{"formula": "Ti3Bi3LaO12", "sg": "Pc, no. 7", "xc": "r²SCAN", "electronic permittivity": 5.99, "ionic permittivity": 81.2, "refractive index": 2.45, "birefringence": 0.088, "reflectance below the gap": 0.176, "electronic polarisability [Å³ per formula unit]": 36.4}
{"formula": "AgCuAl2Te4", "sg": "I-42m", "xc": "r2SCAN and r2SCAN+rVV10", "electronic permittivity": 8.17, "ionic permittivity": 1.71, "refractive index": 2.86, "birefringence": 0.069, "reflectance below the gap": 0.232, "electronic polarisability [Å³ per formula unit]": 38.4}
{"formula": "Sr2Mg(BO3)2", "sg": "R-3m", "xc": "HSE", "electronic permittivity": 2.97, "refractive index": 1.72, "birefringence": 0.094, "reflectance below the gap": 0.071, "electronic polarisability [Å³ per formula unit]": 11.7}
{"formula": "AgKSe", "sg": "P4/nmm, no. 129", "xc": "r2SCAN and r2SCAN+rVV10", "electronic permittivity": 5.51, "ionic permittivity": 6.61, "refractive index": 2.35, "birefringence": 0.252, "reflectance below the gap": 0.162, "electronic polarisability [Å³ per formula unit]": 10.9}
{"formula": "MgB9N", "sg": "R-3m, no. 166", "xc": "HSE", "electronic permittivity": 6.63, "refractive index": 2.58, "birefringence": 0.085, "reflectance below the gap": 0.194, "electronic polarisability [Å³ per formula unit]": 13.5}
{"formula": "NiV2O6", "sg": "C2/m", "xc": "r2SCAN+U and HSE06", "electronic permittivity": 5.00, "ionic permittivity": 7.83, "refractive index": 2.24, "birefringence": 0.217, "reflectance below the gap": 0.146, "electronic polarisability [Å³ per formula unit]": 13.6}
{"formula": "SnInF3", "sg": "Cm, no. 8", "xc": "HSE", "electronic permittivity": 4.13, "refractive index": 2.03, "birefringence": 0.105, "reflectance below the gap": 0.116, "electronic polarisability [Å³ per formula unit]": 11.7}
{"formula": "WYN3", "sg": "C2/c, no. 15", "xc": "HSE", "electronic permittivity": 6.09, "refractive index": 2.47, "birefringence": 0.159, "reflectance below the gap": 0.179, "electronic polarisability [Å³ per formula unit]": 11.4}
{"formula": "CaP6N12H4", "sg": "Cmce, no. 64", "xc": "r²SCAN", "electronic permittivity": 3.70, "ionic permittivity": 4.57, "refractive index": 1.92, "birefringence": 0.070, "reflectance below the gap": 0.100, "electronic polarisability [Å³ per formula unit]": 26.7}
{"formula": "MoLa2O6", "sg": "P21/c, no. 14", "xc": "r²SCAN", "electronic permittivity": 4.59, "ionic permittivity": 22.2, "refractive index": 2.14, "birefringence": 0.087, "reflectance below the gap": 0.132, "electronic polarisability [Å³ per formula unit]": 17.6}
{"formula": "beta-HgAg2I4", "xc": "HSE", "electronic permittivity": 4.85, "refractive index": 2.20, "birefringence": 0.006, "reflectance below the gap": 0.141, "electronic polarisability [Å³ per formula unit]": 34.1}
{"formula": "Ag2BaGeSeS3", "sg": "P1, no. 1", "xc": "r2SCAN and r2SCAN+rVV10", "electronic permittivity": 6.29, "ionic permittivity": 5.29, "refractive index": 2.51, "birefringence": 0.212, "reflectance below the gap": 0.185, "electronic polarisability [Å³ per formula unit]": 29.3}